Compound, Space group, Case, Functional, Remark, Result
Bi2(SeO3)2(SeO4), C2/c, As on O's site, "r²SCAN, against HSE06's band edges", -, donor depth below E_c 2.04 eV; energy of the defect's acceptor level (E_VBM = 0) 2.95 eV; energy separation between the deepest defect level and the nearest band edge 2.43 eV
Bi3NbO7, "C2221, orthorhombic", Li_i center, "r²SCAN, against HSE06's band edges", -, donor depth below E_c 0.14 eV; energy separation between the deepest defect level and the nearest band edge 0.14 eV
α-PbO2-type tin(IV) oxide, -, Al_i center, a hydrogen-like model (on r²SCAN's band mass), a hydrogen-like estimate, donor depth below E_c 0.02 eV; energy separation between the deepest defect level and the nearest band edge 0.19 eV
2H-carborundum, -, Mn_i center, "r²SCAN, against HSE06's band edges", -, donor depth below E_c 0.40 eV; energy separation between the deepest defect level and the nearest band edge 0.93 eV
tellurium pentoxide, "P21, monoclinic", F_O center, "r²SCAN, against HSE06's band edges", -, donor depth below E_c 0.50 eV; energy of the defect's acceptor level (E_VBM = 0) 2.66 eV; energy separation between the deepest defect level and the nearest band edge 0.50 eV
sphalerite-type cadmium(II) selenide, -, Zn_i center, a hydrogen-like model (on r²SCAN's band mass), a hydrogen-like estimate, donor depth below E_c 0.02 eV; energy separation between the deepest defect level and the nearest band edge 0.06 eV
ordered Mg0.75Hg0.25Te, "P-43m, cubic", Ag_i center, "r²SCAN+rVV10, against HSE06's band edges", -, donor depth below E_c 0.29 eV; energy of the defect's acceptor level (E_VBM = 0) 1.70 eV; energy separation between the deepest defect level and the nearest band edge 0.29 eV
BaZn2O3, "Immm, orthorhombic", Mn_i center, "r²SCAN, against HSE06's band edges", -, donor depth below E_c 0.20 eV; energy separation between the deepest defect level and the nearest band edge 1.50 eV
ordered Ga0.5Al0.5As0.5P0.5, "R3m, rhombohedral", F_i center, "r²SCAN, against HSE06's band edges", -, donor depth below E_c 1.88 eV; energy of the defect's acceptor level (E_VBM = 0) 0.22 eV; energy separation between the deepest defect level and the nearest band edge 0.22 eV
ordered In0.125Ga0.875Sb, "F-43m, cubic", Co_i center, "r²SCAN+rVV10, against HSE06's band edges", -, donor depth below E_c 0.08 eV; energy separation between the deepest defect level and the nearest band edge 0.12 eV
Bi24V2O41, "P222, orthorhombic", Ru_Bi center, "r²SCAN, against HSE06's band edges", -, donor depth below E_c 0.78 eV; energy of the defect's acceptor level (E_VBM = 0) 2.31 eV; energy separation between the deepest defect level and the nearest band edge 1.07 eV
dicalcium stannate, "Pbam, orthorhombic", Rh_Sn center, "r²SCAN, against HSE06's band edges", -, donor depth below E_c 2.65 eV; energy of the defect's acceptor level (E_VBM = 0) 2.84 eV; energy separation between the deepest defect level and the nearest band edge 1.85 eV
La4Bi2O9, "P1, triclinic", Na_i center, "r²SCAN, against HSE06's band edges", -, donor depth below E_c 1.37 eV; energy separation between the deepest defect level and the nearest band edge 1.37 eV; energy of the defect's acceptor level (E_VBM = 0) 2.24 eV
Sc2TiO5, "Cmc21, orthorhombic", Cr_Ti center, "r²SCAN, against HSE06's band edges", -, donor depth below E_c 3.28 eV; energy of the defect's acceptor level (E_VBM = 0) 2.55 eV; energy separation between the deepest defect level and the nearest band edge 2.43 eV
ordered InAs0.75P0.25, "Pmm2, orthorhombic", Na_i center, a hydrogen-like model (on r²SCAN+rVV10's band mass), a hydrogen-like estimate, donor depth below E_c 0.00 eV; energy separation between the deepest defect level and the nearest band edge 0.00 eV
Ag3SbS4, "Pmn21, orthorhombic", Mg_i center, "r²SCAN, against HSE06's band edges", -, donor depth below E_c 0.36 eV; energy separation between the deepest defect level and the nearest band edge 0.44 eV